Calculated properties

Task: estimate the r²SCAN result for an O atom (bonded to 3 In and 1 Zn; 2.80 Å from the defect) at an O vacancy (charge +2; the missing O was bonded to 3 In and 1 Ga; nearest metals In at 2.2 Å, Ga at 2.4 Å, In at 2.4 Å, In at 2.6 Å and Ga at 3.4 Å) in a-InGaZnO4 (remark: such values missed their lab check; a learned potential made the glass).
Answer: ¹⁷O QCC (C_Q) 3.38 MHz and EFG asymmetry parameter η 0.39